Computed values

Calculations on ZrPbO2Se (No. 123) (at 5 gigapascals) with PBEsol yield a volume of 18 Å³/atom.